4H-SiC [P63mc], As on Si's site next to Cl on C's site, 4H polytype, charge -1, spin 1/2, on the hexagonal site of C and the hexagonal site of Si, about C1 symmetry | r²SCAN on HSE06 geometries | total spin population on the As atoms 0.00 electrons | total spin population on the C atoms 0.30 electrons | total spin population on the Cl atoms 0.02 electrons | total spin population on the Si atoms 0.68 electrons
diamond-cubic Ge [Fd-3m], As on Ge's site next to a vacancy of Ge, at the measured lattice, charge -2, spin 1/2, about Cs symmetry | r²SCAN on HSE06 geometries (remark: probably depends on the cell's size; sensitive to the k-mesh) | total spin population on the As atoms 0.01 electrons | total spin population on the Ge atoms 0.99 electrons